Within HSE06 on r2SCAN geometries, an O atom (bonded to 3 In and 1 Zn; 2.94 Å from the defect) at an O vacancy (charge 0; the missing O was bonded to 1 In, 1 Ga and 2 Zn; nearest metals In at 1.7 Å, Ga at 1.7 Å, Zn at 2.4 Å, Zn at 2.8 Å and In at 3.6 Å) in amorphous InGaZnO4 (remark: such values missed their lab check; a learned potential made the glass) is found to have a ¹⁷O quadrupolar coupling constant C_Q of -1.32 MHz.